TaCl5 adsorbed on a full inhibitor layer of aniline (bound by aniline → C6H6N* + ½ H2; 2.0 per nm²) on bare W(110) (1.48 nm² cell) was studied in r2SCAN+rVV10 (remark: the inhibitors move aside, over an unknown barrier), where its minimum interatomic distance between Cl of the adsorbed molecule and W of the substrate surface equals 2.61 angstrom, its minimum interatomic distance between Ta of the adsorbed molecule and N of the inhibitor layer equals 2.10 angstrom, its precursor Ta height above the top non-hydrogen atom of the undisturbed layer equals 1.5 angstrom and its net Bader charge of the adsorbed molecule equals -0.65 e.